Simulation summary

Crystal, Functional, Remark, log10(kf/s⁻¹) at 200 °C, log10(kf/s⁻¹) at 300 °C, log10(kf/s⁻¹) at 400 °C
Mo(C6H6)(a) → Mo(a) + C6H6(a) on the (321) face of molybdenum, harmonic transition-state theory on RPBE//rev-vdW-DF2, "an adsorbate's ring lies on the surface, and has nearly left its metal", 9.2, 9.9, 10.4